Simulation summary

Formula & Symmetry & Case & Method & Result \\
\hline
Na2LiFeH6 & P-3m1 & spins up-up-down & MS-PBEl & largest spin moment on one atom 1.097 μB; energy relative to the parallel start 8.233 meV per Fe atom \\
V₃IrN & No. 221 & - & DFT-PBEsol & formation energy -0.8 eV/atom \\